{"compound": "polar dissociation of an isolated TeOF4 molecule to TeF4⁺ and O⁻ by electron impact", "method": "CCSD(T)//ωB97X-D3(BJ)", "remark": "not checked against measurements", "minimum energy thermochemically required for the reaction at 0 K [eV]": 12.79}
{"compound": "gaseous GaPh3", "method": "PBE0-D3(BJ)", "Ga-L bond length (L bound through C) [Å]": 1.947, "IAO atomic charge at the Ga center [e]": 0.79, "Bader partial charge on the Ga centre [e]": 1.34}
{"compound": "clean Cu(111) + 9.1 Br/nm²", "system": "recoil ejection of Br from the surface, topmost Br, bonded to 1 surface Cu atom, initial velocity along the outward normal, 0.66 nm² supercell, T = 0 K", "method": "RPBE on r²SCAN geometries", "remark": "the same calculation in r2SCAN missed its lab check on differences between elements' cohesive energies", "unrelaxed removal energy of neutral Br (all atoms fixed) [eV]": 1.98}
{"compound": "amorphous Ta2O5 surface bearing 4.7 OH groups per nm²", "system": "reaction Ru(chd)(CO)3 → Ru(chd)(CO)2* + CO (Ru(chd)(CO)3 = tricarbonyl(1,3-cyclohexadiene)ruthenium), 1.27 nm² of surface per supercell", "method": "r²SCAN+rVV10", "remark": "one patch of a glass that a learned potential made; the slab has a lower form", "product-state length of the newly formed Ru–O bond [Å]": 2.24}
{"compound": "gaseous Pt(O2CH)", "system": "name: (formato)platinum", "method": "ωB97M-V//ωB97X-D3(BJ)", "anion relaxation energy, E(rearranged minimum) − E(neutral geometry) [eV]": -0.57}
{"compound": "the gas-phase dissociative electron attachment e⁻ + As(O)H → AsH + O⁻", "method": "CCSD(T)//ωB97X-D3(BJ)", "remark": "not checked against measurements", "minimum energy thermochemically required for the reaction at 0 K [eV]": 3.26}
{"compound": "LuNiB4", "space_group": "Pbam", "system": "r2SCAN structure, axes c < a < b", "method": "r²SCAN + SOC + Boltzmann transport with a constant mean free path", "remark": "not checked against measurements", "Δρ_⊥/ρ_0 (orbital, averaged over three axes, Bλ = 100 T·nm) [%]": 3.3, "Δρ_⊥/ρ_0 (orbital, averaged over three axes, Bλ = 1000 T·nm) [%]": 82, "longitudinal Lorentz-force magnetoresistance Δρ/ρ_0 (three-axis mean, B × mean free path = 100 T nm) [%]": 1.1, "longitudinal Lorentz-force magnetoresistance Δρ/ρ_0 (three-axis mean, B × mean free path = 1000 T nm) [%]": 15}
{"compound": "the reaction MoBr4* + Si* → MoBr3* + SiBr* on Mo(110)", "method": "optB88-vdW//rev-vdW-DF2", "remark": "the same calculation in rev-vdW-DF2 missed its lab check; the barrier may be far too high, as the path may not begin at the reactant's lowest pose; only an estimate, as no saddle converged; a reactant or product has no intact minimum", "energy barrier measured from the isolated adsorbed reactants [eV]": 1.57}